DFT results

## EuCrO3 in Pnma
r²SCAN+U results
states at the Fermi level per eV per atom of its element (Eu 5d): 0.027
states at the Fermi level per eV per atom of its element (Eu 4f): 1.16
states at the Fermi level per eV per atom of its element (Cr 3d): 0.39
states at the Fermi level per eV per atom of its element (O 2p): 0.14

## Sc2Co3Al in R-3m
r²SCAN results
states at the Fermi level per eV per atom of its element (Sc 3d): 0.57
states at the Fermi level per eV per atom of its element (Co 3d): 0.53
states at the Fermi level per eV per atom of its element (Al 3p): 0.40